Task: estimate the r2SCAN result for HgIr$_2$S$_5$ (#12) (elements: metals).
Answer: lowest antisite pair formation energy 2.36 eV

Task: estimate the r2SCAN+rVV10 result for WTeS (#36) (elements: metals).
Answer: lowest antisite pair formation energy 7.82 eV

Q: What does r2SCAN give for PtGeSe (#198) (elements: metals)?
A: The lowest antisite pair formation energy is 4.15 eV.

Task: estimate the r2SCAN result for Ta$_2$WO$_8$ (#28) (elements: metals).
Answer: lowest antisite pair formation energy 0.00 eV

Task: estimate the r2SCAN result for kotulskite (palladium monotelluride) (remark: another defect is cheaper).
Answer: lowest antisite pair formation energy 2.77 eV

Task: estimate the r2SCAN result for post-perovskite CaPtO$_3$ (elements: metals).
Answer: lowest antisite pair formation energy 4.39 eV

Q: What does r2SCAN give for D022 tantalum trialuminide?
A: The lowest antisite pair formation energy is 3.62 eV.

Q: What does r2SCAN give for Zr$_6$Ni$_7$Sn$_6$ (#156) (remark: another defect is cheaper)?
A: The lowest antisite pair formation energy is 1.52 eV.

Q: What does r2SCAN give for Zr$_3$Co$_{11}$Cd$_2$B$_2$ (#166) (elements: metals)?
A: The lowest antisite pair formation energy is 0.44 eV.

Q: What does r2SCAN give for LaFeSi$_2$ (#63) (elements: metals)?
A: The lowest antisite pair formation energy is 1.41 eV.

Q: What does r2SCAN give for fluorite-type CuAl2 (Fm-3m) (elements: metals)?
A: The lowest antisite pair formation energy is 1.74 eV.

Q: What does HSE06+D3 give for Bi4Te3S3 (R3m)?
A: The lowest antisite pair formation energy is 1.25 eV.

Q: What does r2SCAN give for Mg$_5$Pt$_2$ (#72) (elements: metals)?
A: The lowest antisite pair formation energy is 1.71 eV.

Task: estimate the PBEsol result for Sr$_2$MgRuSi$_2$ (#129) (elements: metals).
Answer: lowest antisite pair formation energy 2.03 eV

Task: estimate the r2SCAN+rVV10 result for CaGa2As2 (R-3m) (elements: metals).
Answer: lowest antisite pair formation energy 2.50 eV

Task: estimate the r2SCAN result for Ba$_4$Sb$_2$O (#54) (elements: metals) (remark: another defect is cheaper).
Answer: lowest antisite pair formation energy 2.25 eV

Task: estimate the r2SCAN+rVV10 result for CaBe$_2$Sb$_2$ (#164) (elements: metals).
Answer: lowest antisite pair formation energy 3.08 eV

Task: estimate the r2SCAN result for D03 FeCo$_3$.
Answer: lowest antisite pair formation energy -0.24 eV

Q: What does r2SCAN give for eta2-CuAl (elements: metals)?
A: The lowest antisite pair formation energy is 0.70 eV.

Q: What does r2SCAN give for ThSiC$_2$ (#14) (elements: metals)?
A: The lowest antisite pair formation energy is 4.00 eV.

Task: estimate the r2SCAN result for YMgO (#64).
Answer: lowest antisite pair formation energy 2.62 eV

Task: estimate the r2SCAN result for Sr$_4$IrO$_6$ (#167).
Answer: lowest antisite pair formation energy 2.81 eV

Task: estimate the r2SCAN result for Mn$_5$Ga$_3$ (#65).
Answer: lowest antisite pair formation energy 0.05 eV

Q: What does r2SCAN give for CsCuHfS3 (Cmcm) (elements: metals)?
A: The lowest antisite pair formation energy is 2.15 eV.

Q: What does r2SCAN give for ScNi$_3$ (#194) (elements: metals)?
A: The lowest antisite pair formation energy is 1.47 eV.

Task: estimate the r2SCAN+rVV10 result for BaRu2Sb2 (I4/mmm) (elements: metals) (remark: another defect is cheaper).
Answer: lowest antisite pair formation energy 4.36 eV

Task: estimate the r2SCAN result for spinel CuRh$_2$S$_4$ (#227).
Answer: lowest antisite pair formation energy 1.65 eV

Task: estimate the r2SCAN result for ScCo (Pm-3m) (elements: metals).
Answer: lowest antisite pair formation energy 3.04 eV

Q: What does r2SCAN give for RbAgZrTe2S (P21/m) (elements: metals) (remark: another defect is cheaper)?
A: The lowest antisite pair formation energy is 1.77 eV.

Q: What does r2SCAN give for BaCu$_2$SnSeS$_3$ (#40) (elements: metals) (remark: another defect is cheaper)?
A: The lowest antisite pair formation energy is 1.69 eV.

Q: What does r2SCAN+rVV10 give for W$_3$Te$_2$S$_4$ (#5) (elements: metals)?
A: The lowest antisite pair formation energy is 8.86 eV.

Q: What does r2SCAN give for MoNi (P21/m)?
A: The lowest antisite pair formation energy is 1.21 eV.